Computed values

Crystal & Case & Functional & Remark & Thermodynamic transition level ε(+3/+2) relative to the valence band maximum of amorphous InGa3Zn2O8 [eV] \\
\hline
N replacing O near the interface of an amorphous HfO2 layer on amorphous InGa3Zn2O8 & 2.3 Å deep in the a-InGa3Zn2O8 layer measured from interface 1, bonded to 2 Ga and 1 In & HISS & one site in one model; a metastable level in HSE06; the glass itself may hold the carrier; includes a wider rearrangement of the stack; not converged with the cell's size; the same calculation in HSE06 missed its lab check & 2.91 \\